Calculated properties

formula; case; functional; remark; result
bilayer of GaSe-type Ga2SSe (S-Ga-Ga-Se from the bottom) on PtSe2 in AbC AbbA stacking; registry given bottom first, anions in caps, strained to a shared lattice constant a; rev-vdW-DF2; "not checked against measurements; sensitive to the choice of valence shells"; vdW gap d_vdW (atomic plane to atomic plane) 2.957 Å
an antiparallel bilayer of GaSe-type AlSe on GaSe in AbbA BaaB stacking; sites lettered from the bottom, anions in capitals, strained to a common lattice; LDA; not checked against measurements; "vdW gap d_vdW (atomic plane to atomic plane) 3.174 Å; change in electrostatic potential from the bottom vacuum to the top vacuum 35.7 mV; wavenumber of the rigid-layer shear mode 13.9 cm^-1; interlayer breathing mode of rigid layers 27.8 cm^-1"
bilayer of H-WSTe (Te-W-S from the bottom) on H-WSTe (S-W-Te from the bottom) in AbA BcB stacking; anion positions in capital letters, lowest atomic plane first; r2SCAN+rVV10; not checked against measurements; "vdW gap d_vdW (atomic plane to atomic plane) 3.731 Å; change in electrostatic potential from the bottom vacuum to the top vacuum -17.2 mV; wavenumber of the rigid-layer shear mode 12.4 cm^-1; interlayer breathing mode of rigid layers 23.2 cm^-1; energy splitting of the two highest occupied bands at K 35 meV; average electrostatic potential at the top-layer atoms relative to the bottom-layer atoms -14.5 mV"
2L CaI2 with antiparallel AbC-AcB stacking order; anion positions in capital letters, lowest atomic plane first; r2SCAN+rVV10; -; "vdW gap d_vdW (atomic plane to atomic plane) 3.483 Å; wavenumber of the rigid-layer shear mode 12.1 cm^-1; interlayer breathing mode of rigid layers 23.8 cm^-1"
parallel heterobilayer of MgCl2 on PtSe2 with AbC AbC stacking; registry given bottom first, anions in caps, strained to a shared lattice constant a; optB86b-vdW; "not checked against measurements; sensitive to the choice of valence shells"; vdW gap d_vdW (atomic plane to atomic plane) 3.147 Å
antiparallel-oriented AlSe-on-HfSe2 heterobilayer (GaSe-type AlSe), AbC-AccA; registry given bottom first, anions in caps, strained to a shared lattice constant a; optB86b-vdW; "not checked against measurements; sensitive to the choice of valence shells"; vdW gap d_vdW (atomic plane to atomic plane) 3.156 Å
WGe2N4/WGe2N4 bilayer at 0° twist in AbBcBbA BcCaCcB registry; anion positions in capital letters, lowest atomic plane first; optB86b-vdW; not checked against measurements; "vdW gap d_vdW (atomic plane to atomic plane) 2.866 Å; change in electrostatic potential from the bottom vacuum to the top vacuum 113.5 mV; wavenumber of the rigid-layer shear mode 14.6 cm^-1; interlayer breathing mode of rigid layers 24.4 cm^-1; average electrostatic potential at the top-layer atoms relative to the bottom-layer atoms 111.9 mV"
antiparallel-oriented AlSe-on-PtSe2 heterobilayer (GaSe-type AlSe), AbC-AccA; registry given bottom first, anions in caps, strained to a shared lattice constant a; r2SCAN+rVV10; not checked against measurements; "vdW gap d_vdW (atomic plane to atomic plane) 3.212 Å; change in electrostatic potential from the bottom vacuum to the top vacuum 232.5 mV; wavenumber of the rigid-layer shear mode 15.0 cm^-1; interlayer breathing mode of rigid layers 26.5 cm^-1; areal density of electrons transferred from the bottom to the top layer -6.59 ×10¹² cm⁻²"